Computed values

[ωB97X-D3(BJ)] an intermediate of the gas-phase reaction HfCpCl3 + SiH3OSiOSiH3 → Hf(SiCl(OSiH3)2)CpCl2, singlet, with both the old and the new bonds; second reactant: a molecular model of a twofold Si, which is a silylene; surface modeled: silica: interatomic distance R(Hf-Cl) for the bond cleaved during the reaction = 2.67 Å, Hf-Cl Mayer bond order (bond broken by the reaction) = 0.45, Hf-Si bond distance (bond that forms during the reaction) = 2.98 Å, Mayer bond index of the Hf-Si bond that the reaction creates = 0.04, Si-Cl bond distance (bond that forms during the reaction) = 2.29 Å, Mayer bond index of the Si-Cl bond that the reaction creates = 0.75
[ωB97X-D3(BJ)] the gas-phase reaction HfCl4 + cyclo[NHSiH2NHSiH2] → Hf(NHSiH2NHSiH2Cl)Cl3, second reactant: a molecular model of a silazane ring of two Si; surface modeled: silicon nitride: distance between the Hf and Cl atoms of the reacting bond in the first reactant = 2.31 Å, Mayer bond index for the Hf-Cl bond that reacts in the first reactant = 1.17, Hirshfeld atomic charge on hafnium in reactant 1 = 0.66 e
[ωB97X-D3(BJ)] gaseous HfCl3(SMe)⁺, doublet, cation of: trichloro(methanethiolato)hafnium: distance between the central Hf atom and a coordinating Cl atom = 2.286 Å, r(Hf-S) = 2.595 Å, smallest angle subtended at hafnium by two bonded chlorine atoms = 115 °, maximum bond angle θ(Cl-Hf-Cl) = 117 °, narrowest Cl–Hf–S angle = 100 °, largest Cl–Hf–S bond angle = 105 °
[ωB97X-D3(BJ)] the gas-phase reaction HfCp2Cl2 + B(OH)(OSiH3)2 → Hf(OB(OSiH3)2)Cp2Cl + HCl, second reactant: a molecular model of boron's hydroxyl; surface modeled: silica: distance between the Hf and Cl atoms of the reacting bond in the first reactant = 2.41 Å, Mayer bond index for the Hf-Cl bond that reacts in the first reactant = 1.03, Hirshfeld atomic charge on hafnium in reactant 1 = 0.51 e, internuclear distance of the reacting H–O bond in the second reactant = 0.96 Å, Mayer bond order in reactant 2 of the H–O bond involved in the reaction = 0.91
[ωB97X-D3(BJ)] gas-phase reaction HfCp2Cl2 + cyclo[CH2SiH2CH2SiH2] → Hf(CH2SiH2CH2SiH2Cl)Cp2Cl, second reactant: a molecular model of a carbosilane ring of two Si; surface modeled: a low-k organosilicate: product Hf-Cl distance for the bond that was broken = 5.69 Å, residual Hf···Cl Mayer bond order in the product after cleavage of that bond = 0.00, Hf-C distance in the product (new bond) = 2.26 Å, Mayer bond order of the product's new hafnium–carbon bond = 0.97, Si-Cl distance in the product (new bond) = 2.07 Å, Mayer bond order of the product's new silicon–chlorine bond = 1.08
[ωB97X-D3(BJ)] transition state of the gas-phase reaction HfCp2Cl2 + SiH3NHSiH3 → Hf(N(SiH3)2)Cp2Cl + HCl, singlet path; second reactant: a molecular model of an imide bridge; surface modeled: silicon nitride: distance between the Hf and Cl atoms of the bond being broken = 3.88 Å, order of the breaking hafnium-chlorine bond from Mayer analysis = 0.16, distance between the H and N atoms of the bond being broken = 1.38 Å, order of the breaking hydrogen-nitrogen bond from Mayer analysis = 0.26, d(Hf–N) of the forming bond = 2.19 Å, forming-bond Hf-N Mayer BO = 0.68
[ωB97X-D3(BJ)] the gas-phase reaction HfCpCl3 + cyclo[NHSiH2NHSiH2] → Hf(NHSiH2NHSiH2Cl)CpCl2, second reactant: a molecular model of a silazane ring of two Si; surface modeled: silicon nitride: distance between the Hf and Cl atoms of the reacting bond in the first reactant = 2.35 Å, Mayer bond index for the Hf-Cl bond that reacts in the first reactant = 1.10, Hirshfeld atomic charge on hafnium in reactant 1 = 0.56 e
[PBE0-D3(BJ)] gaseous HfCl4(NH3): Hf-Cl bond distance, center to ligand = 2.342 Å, Hf-N bond distance, center to ligand = 2.390 Å, intrinsic atomic orbital charge on the central Hf = 1.23 e, QTAIM charge on the central Hf = 2.48 e
[ωB97X-D3(BJ)] reactant-side complex (gas-phase ligand exchange, HfCl₄ + SiH₃N(CH₃)₂ → Hf(N(CH₃)₂)Cl₃ + SiH₃Cl), singlet: interatomic distance R(Hf-Cl) for the bond cleaved during the reaction = 2.36 Å, Hf-Cl Mayer bond order (bond broken by the reaction) = 1.02, interatomic distance R(Si-N) for the bond cleaved during the reaction = 1.80 Å, Si-N Mayer bond order (bond broken by the reaction) = 0.84, Hf-N bond distance (bond that forms during the reaction) = 2.42 Å, Mayer bond index of the Hf-N bond that the reaction creates = 0.37
[ωB97X-D3(BJ)] post-reactive complex for HfCl₄ + SiHCl₃ → Hf(SiCl₃)Cl₃ + HCl (silylation, gas phase), singlet: interatomic distance R(Hf-Cl) for the bond cleaved during the reaction = 2.80 Å, Hf-Cl Mayer bond order (bond broken by the reaction) = 0.32, interatomic distance R(H-Si) for the bond cleaved during the reaction = 2.84 Å, H-Si Mayer bond order (bond broken by the reaction) = 0.00, Hf-Si bond distance (bond that forms during the reaction) = 2.68 Å, Mayer bond index of the Hf-Si bond that the reaction creates = 0.70
[ωB97X-D3(BJ)] gas-phase reaction HfCpCl3 + Si(NH2)3 → HfCpCl2 + SiCl(NH2)3, second reactant: a molecular model of a K centre, which is a threefold Si with an unpaired electron; surface modeled: silicon nitride: distance between the Hf and Cl atoms of the reacting bond in the first reactant = 2.35 Å, Mayer bond index for the Hf-Cl bond that reacts in the first reactant = 1.10, Hirshfeld atomic charge on hafnium in reactant 1 = 0.56 e
[ωB97X-D3(BJ)] ligand-exchange intermediate for HfCl₄(g) + BH₃(g) → HfHCl₃(g) + BH₂Cl(g), singlet, with both the old and the new bonds: interatomic distance R(Hf-Cl) for the bond cleaved during the reaction = 2.56 Å, Hf-Cl Mayer bond order (bond broken by the reaction) = 0.53, interatomic distance R(B-H) for the bond cleaved during the reaction = 1.24 Å, B-H Mayer bond order (bond broken by the reaction) = 0.71, Hf-H bond distance (bond that forms during the reaction) = 2.17 Å, Mayer bond index of the Hf-H bond that the reaction creates = 0.25
[ωB97X-D3(BJ)] encounter complex in the gas-phase protolytic reaction of HfCl₄ with CH₃OH yielding Hf(CH₃O)Cl₃ and HCl, singlet: interatomic distance R(Hf-Cl) for the bond cleaved during the reaction = 2.37 Å, Hf-Cl Mayer bond order (bond broken by the reaction) = 1.01, interatomic distance R(H-O) for the bond cleaved during the reaction = 0.97 Å, H-O Mayer bond order (bond broken by the reaction) = 0.94, Hf-O bond distance (bond that forms during the reaction) = 2.30 Å, Mayer bond index of the Hf-O bond that the reaction creates = 0.33
[ωB97X-D3(BJ)] TS for the gas-phase reaction of HfCl₄ with SiH(NH₂)₃ to give HfHCl₃ and SiCl(NH₂)₃, singlet path; second reactant: a molecular model of a hydride on nitride; surface modeled: silicon nitride (remark: another of the model's groups binds in the highest saddle, which may lie too low): distance between the Hf and Cl atoms of the bond being broken = 2.73 Å, order of the breaking hafnium-chlorine bond from Mayer analysis = 0.33, distance between the Si and H atoms of the bond being broken = 2.05 Å, order of the breaking silicon-hydrogen bond from Mayer analysis = 0.22, d(Hf–H) of the forming bond = 1.90 Å, forming-bond Hf-H Mayer BO = 0.70
[ωB97X-D3(BJ)] gas-phase reaction HfCp2Cl2 + Si(OH)(NH2)3 → Hf(OSi(NH2)3)Cp2Cl + HCl, second reactant: a molecular model of a silanol on nitride; surface modeled: silicon nitride: distance between the Hf and Cl atoms of the reacting bond in the first reactant = 2.41 Å, Mayer bond index for the Hf-Cl bond that reacts in the first reactant = 1.03, Hirshfeld atomic charge on hafnium in reactant 1 = 0.51 e, internuclear distance of the reacting H–O bond in the second reactant = 0.96 Å, Mayer bond order in reactant 2 of the H–O bond involved in the reaction = 0.94
[ωB97X-D3(BJ)] initial adduct of HfCl₄ with Si(OH)(OSiH₃)₃ in their gas-phase reaction to form Hf(OSi(OSiH₃)₃)Cl₃ and HCl, singlet; second reactant: a molecular model of a lone silanol; surface modeled: silica: interatomic distance R(Hf-Cl) for the bond cleaved during the reaction = 2.43 Å, Hf-Cl Mayer bond order (bond broken by the reaction) = 0.94, interatomic distance R(H-O) for the bond cleaved during the reaction = 0.97 Å, H-O Mayer bond order (bond broken by the reaction) = 0.89, Hf-O bond distance (bond that forms during the reaction) = 2.35 Å, Mayer bond index of the Hf-O bond that the reaction creates = 0.33
[ωB97X-D3(BJ)] gaseous HfCl2(OiPr), name: dichloro(isopropoxo)hafnium: distance between the central Hf atom and a coordinating Cl atom = 2.353 Å, r(Hf-O) = 1.885 Å, angle Cl-Hf-Cl = 124 °, angle subtended at Hf by Cl and O = 118 °
[ωB97X-D3(BJ)] gaseous HfCl3I, name: trichloroiodohafnium: distance between the central Hf atom and a coordinating Cl atom = 2.312 Å, r(Hf-I) = 2.648 Å, angle Cl-Hf-Cl = 109 °, narrowest Cl–Hf–I angle = 109 °, largest Cl–Hf–I bond angle = 110 °
[ωB97X-D3(BJ)] first-order saddle point on the gas-phase protolysis pathway from HfCl₄ + H₂O₂ to Hf(OOH)Cl₃ + HCl, singlet path: distance between the Hf and Cl atoms of the bond being broken = 2.71 Å, order of the breaking hafnium-chlorine bond from Mayer analysis = 0.44, distance between the H and O atoms of the bond being broken = 1.43 Å, order of the breaking hydrogen-oxygen bond from Mayer analysis = 0.24, d(Hf–O) of the forming bond = 2.15 Å, forming-bond Hf-O Mayer BO = 0.91
[ωB97X-D3(BJ)] gas-phase reaction HfCl4 + Si(OOH)(OSiH3)3 → Hf(OOSi(OSiH3)3)Cl3 + HCl, second reactant: a molecular model of a hydroperoxide; surface modeled: silica: distance between the Hf and Cl atoms of the reacting bond in the first reactant = 2.31 Å, Mayer bond index for the Hf-Cl bond that reacts in the first reactant = 1.17, Hirshfeld atomic charge on hafnium in reactant 1 = 0.66 e, internuclear distance of the reacting H–O bond in the second reactant = 0.97 Å, Mayer bond order in reactant 2 of the H–O bond involved in the reaction = 0.96
[ωB97X-D3(BJ)] first-order saddle point on the gas-phase protolysis pathway from HfCl₄ + N₂H₄ to Hf(NH₂NH)Cl₃ + HCl, singlet path: distance between the Hf and Cl atoms of the bond being broken = 3.49 Å, order of the breaking hafnium-chlorine bond from Mayer analysis = 0.12, distance between the H and N atoms of the bond being broken = 1.84 Å, order of the breaking hydrogen-nitrogen bond from Mayer analysis = 0.08, d(Hf–N) of the forming bond = 2.06 Å, forming-bond Hf-N Mayer BO = 1.27
[ωB97X-D3(BJ)] gas-phase reaction HfCp2Cl2 + Si(OH)(CH3)(OSiH3)2 → Hf(OSi(CH3)(OSiH3)2)Cp2Cl + HCl, second reactant: a molecular model of a silanol beside a methyl; surface modeled: a low-k organosilicate: distance between the Hf and Cl atoms of the reacting bond in the first reactant = 2.41 Å, Mayer bond index for the Hf-Cl bond that reacts in the first reactant = 1.03, Hirshfeld atomic charge on hafnium in reactant 1 = 0.51 e, internuclear distance of the reacting H–O bond in the second reactant = 0.96 Å, Mayer bond order in reactant 2 of the H–O bond involved in the reaction = 0.93
[ωB97X-D3(BJ)] TS for the gas-phase reaction of HfCl₄ with SiF(OSiH₃)₃ to give HfCl₃F and SiCl(OSiH₃)₃, singlet path; second reactant: a molecular model of a fluoride; surface modeled: silica (remark: another of the model's groups binds in the highest saddle, which may lie too low): distance between the Hf and Cl atoms of the bond being broken = 2.60 Å, order of the breaking hafnium-chlorine bond from Mayer analysis = 0.53, distance between the Si and F atoms of the bond being broken = 1.75 Å, order of the breaking silicon-fluorine bond from Mayer analysis = 0.77, d(Hf–F) of the forming bond = 2.21 Å, forming-bond Hf-F Mayer BO = 0.37
[ωB97X-D3(BJ)] gas-phase reaction HfCl4 + cyclo[CH2SiH2CH2SiH2] → Hf(CH2SiH2CH2SiH2Cl)Cl3, second reactant: a molecular model of a carbosilane ring of two Si; surface modeled: a low-k organosilicate (remark: the new group bends back onto the metal, which a surface may not allow; the bond is only partly broken in the product): product Hf-Cl distance for the bond that was broken = 2.78 Å, residual Hf···Cl Mayer bond order in the product after cleavage of that bond = 0.32, Hf-C distance in the product (new bond) = 2.19 Å, Mayer bond order of the product's new hafnium–carbon bond = 1.02, Si-Cl distance in the product (new bond) = 2.12 Å, Mayer bond order of the product's new silicon–chlorine bond = 0.91
[ωB97X-D3(BJ)] the gas-phase reaction HfCl4 + Si(CH3)(OSiH3)3 → Hf(CH3)Cl3 + SiCl(OSiH3)3, second reactant: a molecular model of a methyl; surface modeled: a low-k organosilicate: distance between the Hf and Cl atoms of the reacting bond in the first reactant = 2.31 Å, Mayer bond index for the Hf-Cl bond that reacts in the first reactant = 1.17, Hirshfeld atomic charge on hafnium in reactant 1 = 0.66 e, internuclear distance of the reacting Si–C bond in the second reactant = 1.84 Å, Mayer bond order in reactant 2 of the Si–C bond involved in the reaction = 1.22, Hirshfeld partial charge on Si at the reaction site of the second reactant = 0.57 e
[ωB97X-D3(BJ)] gaseous HfCl3(OSiMe3), name: trichloro(trimethylsiloxo)hafnium: distance between the central Hf atom and a coordinating Cl atom = 2.339 Å, r(Hf-O) = 1.882 Å, smallest angle subtended at hafnium by two bonded chlorine atoms = 110 °, maximum bond angle θ(Cl-Hf-Cl) = 111 °, angle subtended at Hf by Cl and O = 108 °
[ωB97X-D3(BJ)] transition state of the gas-phase reaction HfCpCl3 + cyclo[NHSiH2NHSiH2] → Hf(NHSiH2NHSiH2Cl)CpCl2, singlet path; second reactant: a molecular model of a silazane ring of two Si; surface modeled: silicon nitride: distance between the Hf and Cl atoms of the bond being broken = 2.68 Å, order of the breaking hafnium-chlorine bond from Mayer analysis = 0.42, distance between the Si and N atoms of the bond being broken = 2.16 Å, order of the breaking silicon-nitrogen bond from Mayer analysis = 0.49, d(Hf–N) of the forming bond = 2.18 Å, forming-bond Hf-N Mayer BO = 0.67
[ωB97X-D3(BJ)] saddle point for the gas-phase HfCl₄ + Si₂H₆ → Hf(SiH₃)Cl₃ + SiH₃Cl silylation reaction, singlet path: distance between the Hf and Cl atoms of the bond being broken = 2.62 Å, order of the breaking hafnium-chlorine bond from Mayer analysis = 0.45, d(Si–Si) of the breaking bond = 2.65 Å, breaking Si···Si Mayer bond order = 0.51, d(Hf–Si) of the forming bond = 2.76 Å, forming-bond Hf-Si Mayer BO = 0.55
[ωB97X-D3(BJ)] reactant complex of the gas-phase reaction HfCp2Cl2 + Si(OH)3(Si(OH)3) → Hf(Si(OH)3)Cp2Cl + SiCl(OH)3, singlet; second reactant: a molecular model of an oxygen vacancy, which is an Si-Si bond; surface modeled: silica: interatomic distance R(Hf-Cl) for the bond cleaved during the reaction = 2.62 Å, Hf-Cl Mayer bond order (bond broken by the reaction) = 0.63, breaking Si–Si bond length = 2.32 Å, Mayer BO for the Si-Si bond that undergoes cleavage = 0.89, Hf-Si bond distance (bond that forms during the reaction) = 3.72 Å, Mayer bond index of the Hf-Si bond that the reaction creates = 0.00
[ωB97X-D3(BJ)] the gas-phase reaction HfCpCl3 + SiH(NH2)3 → HfHCpCl2 + SiCl(NH2)3, second reactant: a molecular model of a hydride on nitride; surface modeled: silicon nitride: distance between the Hf and Cl atoms of the reacting bond in the first reactant = 2.35 Å, Mayer bond index for the Hf-Cl bond that reacts in the first reactant = 1.10, Hirshfeld atomic charge on hafnium in reactant 1 = 0.56 e, internuclear distance of the reacting Si–H bond in the second reactant = 1.49 Å, Mayer bond order in reactant 2 of the Si–H bond involved in the reaction = 0.95, Hirshfeld partial charge on the Si atom of the second reactant = 0.42 e
[PBE0-D3(BJ)] gaseous HfCl3(OEt): Hf-Cl bond distance, center to ligand = 2.327 Å, Hf-O bond distance, center to ligand = 1.858 Å, intrinsic atomic orbital charge on the central Hf = 1.32 e, QTAIM charge on the central Hf = 2.49 e